Computed values

rock-salt thorium mononitride (Fm-3m, no. 225), neutral v_N, at the N-rich extreme by DFT (PBEsol) => formation energy 3.99 eV
La4Ni3O10 (Cmce), neutral O vacancy, O-rich by r2SCAN meta-GGA => formation energy 2.60 eV
monoclinic lanthanum tantalate, neutral v_O, at the O-rich extreme by r2SCAN meta-GGA => formation energy 6.46 eV
Ag2HgSiSeS3 (Cm, no. 8), neutral v_Se, at the Se-rich extreme by HSE06 hybrid DFT => formation energy 1.87 eV
Bi2In2Se5 (P-3m1, no. 164), neutral v_Se, at the Se-rich extreme by r²SCAN+rVV10 => formation energy 1.21 eV
Sb2AsS2 (C2/m, no. 12), neutral v_S, at the S-rich extreme by r²SCAN+rVV10 => formation energy 1.55 eV
MgCdZn2O4 (I-42m, no. 121), neutral v_Zn, at the Zn-rich extreme by r²SCAN+rVV10 => formation energy 6.60 eV
SrAg8Al4 (I4/mmm), neutral Al vacancy, Al-rich by r2SCAN meta-GGA => formation energy 1.17 eV
CaGa4O7 (C2/c, no. 15), neutral v_O, at the O-rich extreme by r2SCAN meta-GGA => formation energy 4.11 eV
Fe6Ga (C2/m, no. 12), neutral v_Fe, at the Fe-rich extreme by r2SCAN meta-GGA => formation energy 1.69 eV
TaRh4Zn3 (P4/mmm, no. 123), neutral v_Zn, at the Zn-rich extreme by r2SCAN meta-GGA => formation energy 2.28 eV
Ag2BeSiS4 (I-4, no. 82), neutral v_Si, at the Si-rich extreme by r2SCAN meta-GGA => formation energy 4.93 eV
Co3N (P6322), neutral N vacancy, N-rich by r2SCAN meta-GGA => formation energy -0.22 eV
HfBeSi (P63/mmc, no. 194), neutral v_Hf, at the Hf-rich extreme by r2SCAN meta-GGA => formation energy 4.53 eV
ScNbGe (P4/nmm, no. 129), neutral v_Nb, at the Nb-rich extreme by r2SCAN meta-GGA => formation energy 2.19 eV
LaRuSi2 (P21/m, no. 11), neutral v_La, at the La-rich extreme by r2SCAN meta-GGA => formation energy 4.48 eV